HSE06+D3 gives C16H4Br4N4 in P-1 (+3.6% biaxial strain in the (100) plane, other dimensions held) a theoretical E_gap of 2.40 eV.
optB88-vdW predicts that SrRu2Se6 in P-31m has an atomic volume of 23.4 Å^3/atom.
MACE-MPA-0 (machine-learned potential) gives Sc2TiVO6 in R3 (remark: not the ground state) an atomic volume of 11.5 Å^3/atom.
rev-vdW-DF2 gives SnTeS4 in P-1 (-0.5% isotropic strain within the (100) plane) an electron effective mass m* of 0.56 m0.
GGA-PBEsol gives Al8GaInAs4P6 in Pm a directionally averaged hole effective mass (harmonic mean) of 0.272 m0.
r²SCAN predicts that In4AlP2Sb3 in C2 (+1.8% shear strain between [001] and [010]) has a mean NN distance of 2.568 Å, a shortest In–X distance (X in the first shell) of 2.571 Å and a longest In bond length in the first coordination shell of 2.827 Å.
LDA gives Cu2MgSiS2Se2 in C2 an atomic volume of 19.5 Å^3/atom.
r²SCAN gives the Pt-Ni compound PtNi2 in P-3m1 (in the CoNi2 lattice) a density of states within about 0.2 eV of the Fermi energy of 1.151 states/eV per atom, an average Fermi velocity of 3.670 10⁵ m/s, a spin polarisation of the electronic states near the Fermi level of -77.20 % and a maximum local spin moment of 0.761 μ_B.
HSE06+D3(BJ) gives C8H22N2O20 in P-1 (remark: doubtful) an electron effective mass m* of 5.87 m0.
GGA-PBEsol gives Cd2Sn2HgTe5 (cadmium tin mercury telluride) in P-1 (P-1 ordering, 44% unlike pairs) a density of states within about 0.4 eV of the Fermi energy of 0.273 states/eV per atom and an energy relative to the ordered C2/m structure of -0.871 meV/atom.
r²SCAN predicts that ordered La3In0.5Ga0.5 in P-6m2 has a ΔHf of -0.37 eV/atom.
MACE-MPA-0 (machine-learned potential) gives the Ni-Pd-Sn compound NiPd2Sn4 in Cm (-3% isotropic strain within the (010) plane) an atomic volume of 19.8 Å^3/atom.
As measured, W2C (hexagonal) has a band gap of 0 eV (a metal, no gap). HSE12s gives W2C (tungsten carbide) in P-31m a theoretical E_gap of 0.00 eV.
GGA-PBEsol predicts that Tl4MnSnF12 (thallium manganese tin fluoride) in R-3m (+1% isotropic strain within the (0001) plane) has a theoretical E_gap of 2.14 eV.
RPA@r²SCAN predicts that InBN2 in P3m1 (remark: doubtful: it includes the strain energy of another functional's geometry) has a ΔHf of 0.12 eV/atom.
AM05 gives LiYRhSb (lithium yttrium rhodium antimonide) in F-43m an atomic volume of 17.7 Å^3/atom.
PET-OMat-S (machine-learned potential) predicts that the Sc-Ni-Zn compound Sc3Ni4Zn2 in C2/m has a minimum optical phonon frequency ω_min at the Γ point (imaginary modes negative) of 69.92 cm-1.
r²SCAN gives Zr2WC2 (zirconium tungsten carbide) in P4/mbm a density of states within about 0.2 eV of the Fermi energy of 0.233 states/eV per atom.
HSE gives BaNbS3 in Pm-3m a density of states within about 0.2 eV of the Fermi energy of 0.229 states/eV per atom.
LAK predicts that NiBaC2O6 in R-3m (remark: not the ground state) has a maximum local spin moment of 1.761 μ_B.
HSE gives Nb5Mo in Cmmm a density of states within about 0.2 eV of the Fermi energy of 0.972 states/eV per atom.
SCAN+rVV10 predicts that MgGeZnSe3 in P3m1 (pressurized to 0.5 GPa) has an atomic volume of 20.2 Å^3/atom.
r²SCAN predicts that Ti2MoWAg6Al6 in Fmmm (-2.4% uniaxial strain along [010]) has a density of states within about 0.4 eV of the Fermi energy of 0.667 states/eV per atom, a strain energy per atom of 3.518 meV/atom and a uniaxial normal stress (compression negative) of -2.916 GPa.
r²SCAN gives RbAg3F6 in Cmmm a density ρ of 5.169 g/cm3, a mean NN distance of 2.185 Å, an a of 8.012 Å, a length of lattice vector b of 11.77 Å, a unit-cell parameter c of 3.565 Å and a first-shell ⟨d⟩ at the F site of 2.244 Å.